Calculated properties

crystal  space group  functional  elastic constant C44 [GPa]  Poisson's ratio (Hill average)  longitudinal speed of sound in a polycrystal [km/s]  transverse speed of sound in a polycrystal [km/s]  elastic Debye temperature [K]
W2GeSi3  I41md  MACE-MPA-0 (machine-learned potential)  164.9  0.228  6.985  4.146  568.3